formula; symmetry; system; method; remark; result
N₄Nb₂TiZr; R3m; +2% (0001) biaxial strain, out-of-plane dimension fixed; PET-OMat-S (machine-learned potential); -; "strain energy E_s 14.33 meV atom⁻¹; avg. in-plane stress (+ = tension) 10.14 GPa"
Ba3CdP2O; P4/mmm; -; PBEsol+U; -; calculated lowest direct bandgap 0.411 eV
Al₂GaO₆Sc; R3; -; TPSS; -; average electron effective mass 0.42 m0
InN₃Y₂; P3̄m1; -; DFT-PBE; -; calculated E_gap 0.71 eV
In₆Se₇; P2₁/m; +0.8% equibiaxial strain in (001); DFT-r2SCAN; -; "maximum first-shell bond length around indium 3.229 Å; relative change in the (001) interplanar spacing -0.801 %"
BaS2; C2/c; -; DFT-r2SCAN; doubtful; average electron effective mass 0.44 m0
CdPbSe₂; P3m1; -; DFT-PBE; -; hole effective mass (harmonic mean over directions) 0.651 m0
HfN₄Sr₂Zr; C2/m; +4.5% [100] uniaxial strain; WC; doubtful: the gap is so narrow that the bands may be crossed or inverted; calculated E_gap 0.06 eV
NiRuSi₂; P4/mmm; P = 6 GPa; DFT-r2SCAN; -; lowest ω_opt(Γ) (< 0 if imaginary) 134.2 cm^-1
Os2Al3; I4/mmm; -; DFT-PBE; -; "N(E) within ~0.2 eV of E_F 0.400 states/eV per atom; direction-averaged Drude plasma frequency 4.275 eV; ab-plane unscreened plasma frequency 4.948 eV; intraband plasma energy for polarisation parallel to the c axis 2.424 eV; directionally averaged resistivity–mean free path product 15.71 10⁻¹⁶ Ω m²; in-plane ρ_0 × λ (⊥ c) 12.04 10⁻¹⁶ Ω m²"
Ba₂NbO₆Sn; P4/mmm; -; MACE-MPA-0 (machine-learned potential); -; V/N 14.8 Å³/atom
HfSiC2; P63mc; +3% uniaxial strain along [11-20]; DFT-r2SCAN; -; calculated lowest direct bandgap 1.578 eV
Cr3FeSi4; R3; +2.4% biaxial strain in the (0001) plane; DFT-PBE; doubtful; strain energy E_s 16.03 meV atom⁻¹
ZrSiC2; P3m1; -; DFT-PBE; doubtful: it includes the strain energy of another functional's geometry; enthalpy of formation -0.08 eV/atom
hexagonal BaSe₃V; -; -; DFT-PBE; -; net magnetization 0.18 μ_B/atom
GaZn₂Zr; P4/mmm; -; DFT-PBEsol; -; "cell parameter a 3.963 Å; c-axis lattice parameter 4.090 Å; ρ_calc 7.541 g/cc; average nearest-neighbor distance 2.802 Å"